{"formula": "SrRuO₄", "sg": "I4₁/amd", "xc": "DFT-r2SCAN", "rms displacement along one axis at 0 K (Sr) [Å]": 0.042, "rms displacement along one axis at 0 K (Ru) [Å]": 0.039, "rms displacement along one axis at 0 K (O) [Å]": 0.071}
{"formula": "CsW3Cl9", "sg": "P-3", "xc": "r²SCAN+U+rVV10", "rms displacement along one axis at 0 K (Cs) [Å]": 0.050, "rms displacement along one axis at 0 K (W) [Å]": 0.034, "rms displacement along one axis at 0 K (Cl) [Å]": 0.057}
{"formula": "PtGeSe₄", "sg": "C2/m", "xc": "r²SCAN+rVV10", "rms displacement along one axis at 0 K (Pt) [Å]": 0.028, "rms displacement along one axis at 0 K (Ge) [Å]": 0.041, "rms displacement along one axis at 0 K (Se) [Å]": 0.040}
{"formula": "Ca₂ZnSnO₅", "sg": "Cmc2₁", "xc": "DFT-r2SCAN", "rms displacement along one axis at 0 K (Ca) [Å]": 0.049, "rms displacement along one axis at 0 K (Zn) [Å]": 0.041, "rms displacement along one axis at 0 K (Sn) [Å]": 0.031, "rms displacement along one axis at 0 K (O) [Å]": 0.056}
{"formula": "Y₄CoCr₃O₁₂", "sg": "P1̄", "xc": "r²SCAN+U", "rms displacement along one axis at 0 K (Y) [Å]": 0.035, "rms displacement along one axis at 0 K (Co) [Å]": 0.033, "rms displacement along one axis at 0 K (Cr) [Å]": 0.034, "rms displacement along one axis at 0 K (O) [Å]": 0.053}
{"formula": "Sr₃Ce₂PaN₆", "sg": "C2/m", "xc": "DFT-r2SCAN", "rms displacement along one axis at 0 K (Sr) [Å]": 0.040, "rms displacement along one axis at 0 K (Ce) [Å]": 0.032, "rms displacement along one axis at 0 K (Pa) [Å]": 0.025, "rms displacement along one axis at 0 K (N) [Å]": 0.064}
{"formula": "Sc₂Te", "sg": "Pnma", "xc": "DFT-r2SCAN", "rms displacement along one axis at 0 K (Sc) [Å]": 0.049, "rms displacement along one axis at 0 K (Te) [Å]": 0.036}
{"formula": "chalcopyrite AgGaSe2", "sg": "I-42d", "xc": "DFT-r2SCAN", "rms displacement along one axis at 0 K (Ag) [Å]": 0.056, "rms displacement along one axis at 0 K (Ga) [Å]": 0.045, "rms displacement along one axis at 0 K (Se) [Å]": 0.045}